## CaMg2Ga2 [I4/mmm]
r2SCAN results
interband part of Im ε(ω) at a photon energy of 0.5 eV: 25
interband part of Im ε(ω) at a photon energy of 0.75 eV: 15
interband part of Im ε(ω) at a photon energy of 1 eV: 12
interband part of Im ε(ω) at a photon energy of 1.25 eV: 17
interband part of Im ε(ω) at a photon energy of 1.5 eV: 35
interband part of Im ε(ω) at a photon energy of 2 eV: 16